DFT results

Within transition-state theory on r2SCAN+rVV10, tris(tert-butoxy)(hydroxy)silane adsorbed on amorphous Si3N4 with 4.3 NH2 and 4.3 NH per nm² (1.16 nm² cell, gas at 10 Pa) (remark: not checked against measurements; crowded by its periodic images; one patch of a glass that a learned potential made; the slab has a lower form) is found to have a log10 of the equilibrium fractional coverage of the molecular (non-dissociated) precursor state at 250 °C, ignoring its reactions of -2.4. Within transition-state theory on HSE06-D3(BJ)//r2SCAN+rVV10, (1-ethyl-1,4-cyclohexadiene)(ethylbenzene)ruthenium adsorbed on a full inhibitor layer of bis(dimethylamino)dimethylsilane (bound by SiMe2(NMe2)2 + H* → SiC4H12N* + C2H7N; 0.7 per nm²) on methylated a-SiO2 (SiOCH model) with 2.8 Si-CH3 and 1.4 OH per nm² (cell footprint 1.45 nm², gas pressure set to 10 Pa) (remark: not checked against measurements; one patch of a glass that a learned potential made; the slab may have a lower form; with estimated vibrations) is found to have a log10 of the equilibrium fractional coverage of the molecular (non-dissociated) precursor state at 250 °C, ignoring its reactions of -8.4.